According to PET-MAD-S 1.6 (machine-learned potential), hexagonal W3V2N5 [P-6m2] has an elastic constant C44 of 134.2 GPa, a Poisson's ratio (Hill average) of 0.276, a longitudinal speed of sound in a polycrystal of 6.526 km/s, a transverse speed of sound in a polycrystal of 3.632 km/s and an elastic Debye temperature of 567.4 K.
At the r²SCAN level, tetragonal BiMgCaH [P4/nmm] shows a lowest optical phonon at the zone centre (negative if imaginary) of 66.85 cm⁻¹.
According to MACE-MPA-0 (machine-learned potential), tetragonal CuHfSc2 [P4/mmm] (+0.5% uniaxial strain along [001]) has a lowest optical phonon at the zone centre (negative if imaginary) of 95.52 cm⁻¹.
At the LDA level, Hg3Sb2Cl2 [P-1] shows a volume of 31 Å³ per atom.